WC gives the MnSnGe(100) surface in No. 129 (4.3 Å thick film) (remark: not the ground state) a net magnetization of 1.19 μB per atom.
DFT (PBEsol) predicts that a sheet of Mo4Se5S3 (remark: doubtful) has an ionization potential of 5.46 eV.
PET-MAD-S 1.6+D3(BJ) (machine-learned potential) predicts that a freestanding sheet of antimony telluride in No. 62 (1 layer thick) has an energy of cleavage of 0.32 J m⁻².
DFT-LDA gives LiCu in P4/mmm a calculated energy band gap of 0.00 eV.
DFT (PBE) predicts that Mn(Ni) (site 1 of 2) in CoNi3Si8 in No. 65 (substitution level 1/6) has a mean density of states in a window of roughly ±0.4 eV centred on E_F of 0.253 states/eV per atom.
PBEsol+U gives neutral V(Cr) (4-fold site) in chromium(II,III) fluoride in No. 15 (28-atom simulation cell) a net magnetic moment of the simulation cell (spin only) of 22 Bohr magnetons and a highest spin magnetic moment among all atomic sites of 3.813 Bohr magnetons.
r2SCAN meta-GGA predicts that the (111) surface of fluorite CdF2 in Fm-3m (15.6 Å film) (remark: doubtful) has a distance between the top and bottom atomic planes of the slab of 14.09 Å.
r2SCAN meta-GGA predicts that the VNiSi(110) surface in No. 216 (5.8 Å thick film) (remark: doubtful) has an electron work function of 4.52 eV.